1. an As dangling bond (backed by one As, one Ga and one In) with added F near the interface of Al2O3 on As-terminated In0.5Ga0.5As(001), 1.3 Å into the In0.5Ga0.5As from interface 2, the lower As-terminated (001) face of In0.5Ga0.5As against Al2O3: r2SCAN meta-GGA (remark: one site in one model; the site was built around H, so may be tight; a lower structure may be missing; the passivant doesn't stay bonded at the defect; the defect moves or rebonds away from this site; not checked against measurements) binding energy (positive if bound) relative to interstitial F 8.6 Å into the In0.5Ga0.5As (Fermi level at the VBM of In0.5Ga0.5As) 1.12 eV, binding energy (positive if bound) relative to interstitial F 8.6 Å into the In0.5Ga0.5As (Fermi level at mid-gap of In0.5Ga0.5As) 1.08 eV, binding energy (positive if bound) relative to interstitial F 8.6 Å into the In0.5Ga0.5As (Fermi level at the CBM of In0.5Ga0.5As) 1.08 eV